Q: What does HSE06 give for C2PSeTi4 in P-6m2, no. 187 (remark: doubtful: it includes the strain energy of another functional's geometry)?
A: The E_f is -1.19 eV/atom.

Q: What does HSE06 give for ZrFe4Si2 (zirconium iron silicide) in P4_2/mnm, no. 136 (remark: doubtful: it includes the strain energy of another functional's geometry)?
A: The E_f is -0.35 eV/atom.

Task: estimate the PBEsol result for Cs3TaO4 (cesium tantalum oxide) in I-42m, no. 121.
Answer: E_f -2.24 eV/atom

Task: estimate the r2SCAN result for CoNi3Mn4 intermetallic in Im-3m, no. 229.
Answer: E_f -0.31 eV/atom

Task: estimate the r2SCAN result for WNi2Co intermetallic in Ama2, no. 40 (remark: doubtful: the cells may be in different spin or electronic states, so their differences needn't come from the stated change).
Answer: E_f 0.03 eV/atom

Task: estimate the PET-OMat-S (machine-learned potential) result for Pd3NiGe4 in Pm.
Answer: E_f -0.39 eV/atom

Task: estimate the HSE06 result for Ag3PSe4 in Pmn2_1, no. 31.
Answer: E_f -0.20 eV/atom

Q: What does PET-OMAD-S (machine-learned potential) give for InVSe2 (indium vanadium selenide) in P-6m2, no. 187?
A: The E_f is -0.63 eV/atom.

Task: estimate the AM05 result for Mg2Ti3In intermetallic in Amm2, no. 38 (remark: doubtful: it includes the strain energy of another functional's geometry).
Answer: E_f 0.10 eV/atom

Q: What does r²SCAN+SOC give for Sc5Bi4Te (scandium bismuth telluride) in I4/m, no. 87 (remark: doubtful: it includes the strain energy of another functional's geometry)?
A: The E_f is -0.94 eV/atom.

Task: estimate the HSE06 result for CaMgCu in P21/c (remark: doubtful: it includes the strain energy of another functional's geometry).
Answer: E_f -0.11 eV/atom

Task: estimate the HSE06 result for Cs2InBr5 (cesium indium bromide) in I4mm, no. 107.
Answer: E_f -1.55 eV/atom

Task: estimate the TM result for a 2D sheet of SSb2SeTe in C2/m, no. 12 (1L nanosheet) (remark: doubtful: it includes the strain energy of another functional's geometry).
Answer: E_f -0.22 eV/atom

Q: What does PBEsol give for CaTa2O6 in C2/m?
A: The E_f is -3.04 eV/atom.

Q: What does r2SCAN give for Au8Ag2InSn in C2/m?
A: The E_f is -0.07 eV/atom.

Task: estimate the PET-MAD-S 1.6 (machine-learned potential) result for InGa3AsSb3 in Cm.
Answer: E_f 0.03 eV/atom